When PtNi3Si4 (space group Pm) ((001)-plane biaxial strain: -2.4%, cell clamped out of plane) is calculated with PBEsol, the energy relative to the unstrained cell is 21.78 meV/atom and the mean in-plane stress, positive in tension is -12.03 GPa.

When PbSrTi2O6 (space group Fm-3m) is calculated with SevenNet-0 (machine-learned potential), the longitudinal speed of sound in a polycrystal is 6.649 km/s, the transverse speed of sound in a polycrystal is 3.749 km/s and the elastic Debye temperature is 536.5 K.

We ran WC on Li2TaSbO6 (space group R-3) and found that its electron effective mass is 0.64 m_e.

We ran LDA on Ni6In2BiSb (space group Pmm2) (+1% (100) biaxial strain) and found that its density of states within about 0.2 eV of the Fermi level is 0.605 states/eV per atom.